Compound; Space group; Method; E_form [eV atom⁻¹]
trigonal Sc3As2Bi; No. 164; MACE-MPA-0 (machine-learned potential); -1.13